First-principles data

PBEsol run on TaMoS4 (P-6m2, hexagonal), neutral V_S (next to 3 Ta), 24-site supercell finished: DOS within ~0.4 eV of EF = 0.250 states/eV per atom
PBEsol run on NiAs-type ScTe, vanadium substituting for Sc, +1% (0001) epitaxial strain, dopant fraction 1/18 finished: a = 4.083 angstrom, unit cell dimension c = 6.812 angstrom, avg. dopant–NN distance (6 neighbors) = 2.829 angstrom, per-atom volume change ΔV/V0 = -0.757 %
HSE06@PBE run on GaAlO3 (R-3), (0001) surface, 17.9 Å film finished: electron affinity χ = 2.60 eV
PBEsol run on ScAl2In3N6 (C2/m) finished: a = 5.422 angstrom, unit-cell edge length b = 9.413 angstrom, unit cell dimension c = 5.436 angstrom, density = 6.688 g/cm^3, average nearest-neighbor distance = 2.147 angstrom, conventional unit cell angle β = 109.3 degrees
PBE run on Ru5Pt (P-6m2, hexagonal), neutral V_Ru (site 1 of 3), biaxially strained by +1.5% in the (0001) plane, cell of 24 atoms finished: mean radial displacement of the defect's first coordination shell (positive outward) = -0.029 angstrom, maximum host-atom displacement = 0.076 angstrom
PBEsol run on BN (P-6m2), sheet, 3 layers finished: IP = 5.85 eV
LDA run on Pt3Se4Te2 (P3m1, trigonal), two-dimensional structure, 1-layer finished: DOS within ~0.2 eV of EF = 0.284 states/eV per atom
PBEsol run on ordered Hf0.25Ti0.75N (C2/m, monoclinic) finished: a = 10.03 angstrom, unit-cell edge length b = 3.035 angstrom, unit cell dimension c = 5.270 angstrom
PBE run on Sn2SiGeO8 (Pm, monoclinic) finished: hole effective mass (harmonic mean over directions) = 1.619 mₑ, formation energy referenced to the Pmn21 phases of SnSiO4 and SnGeO4 = 3.203 meV per atom
rSCAN run on InAl3As3Sb (Cm) (remark: doubtful: it includes the strain energy of another functional's geometry) finished: E_f = -0.47 eV per atom
MACE-MPA-0 (machine-learned potential) run on Ta3Co2WMo3 (R3, rhombohedral) finished: Hill shear modulus = 65.91 GPa, Young's modulus (Voigt–Reuss–Hill average) = 179.0 GPa, highest phonon frequency at q = 0 for the cell used in the calculation = 177.8 cm^-1, formation energy referenced to the P3m1 phases of TaWMo and TaCoMo = 16.18 meV per atom
PBE run on Al3GaBAs5 (R3m) (remark: doubtful: the k-mesh, or the interpolation on it, may be too coarse) finished: a = 3.993 angstrom, unit cell dimension c = 47.78 angstrom
LDA run on ZrTaNb2N4 (P3m1, trigonal), Sb_Nb (site 1 of 2), -2.4% (0001) epitaxial strain, dopant fraction 1/8 finished: a = 2.909 angstrom, unit cell dimension c = 11.28 angstrom, avg. dopant–NN distance (6 neighbors) = 2.324 angstrom, per-atom volume change ΔV/V0 = 1.296 %
PBE run on CoNiSi4 (P4/mmm) finished: a = 3.807 angstrom, unit cell dimension c = 5.378 angstrom
PBE run on SrMgSe2 (R-3m, rhombohedral), neutral V_Mg, biaxial ε∥ = -1.5% in (0001) ({111} in cubic indices), 28 atoms/cell finished: calculated HOMO-LUMO gap = 0.000 eV
r2SCAN run on trigonal BaSi2 (P-3m1), (11-20) surface, 8.2 Å film finished: DOS within ~0.2 eV of EF = 0.316 states/eV per atom